Fe17InO24 in Imm2 was studied in r²SCAN+U, where its formation energy equals -1.7 eV/atom.

Within r2SCAN, Bi$_{2}$K$_{2}$O$_{6}$Pb in C2/m is found to have a formation energy of -1.3 eV/atom.

Within r2SCAN, Al$_{11}$IrSr in C2/m is found to have a formation energy of -0.3 eV/atom.

Within r²SCAN+rVV10, Br$_{6}$Eu$_{2}$K in P$\bar{3}$1m is found to have a formation energy of -2.1 eV/atom.

KAg2GaF6 in P21/c was studied in r2SCAN, where its formation energy equals -2.3 eV/atom.

Within r2SCAN, Ba3Hf2O7 in I4/mmm is found to have a formation energy of -3.5 eV/atom.

Within r2SCAN, Au$_{2}$BaGa in Pnma is found to have a formation energy of -0.6 eV/atom.

Rb3AuBrCl in P21/m was studied in r²SCAN+rVV10, where its formation energy equals -1.4 eV/atom.

Within r²SCAN+rVV10, CuLa$_{2}$RbSe$_{4}$ in Cmcm is found to have a formation energy of -1.8 eV/atom.

BaBr$_{6}$InK in P$\bar{3}$1c was studied in r²SCAN+rVV10, where its formation energy equals -1.7 eV/atom.

BaH$_{8}$Mg$_{2}$Mn in P4$_{2}$/mmc was studied in r2SCAN, where its formation energy equals -0.4 eV/atom.

Within r2SCAN, Ca$_{2}$GePd$_{4}$Sb$_{3}$ in P$\bar{4}$m2 is found to have a formation energy of -0.7 eV/atom.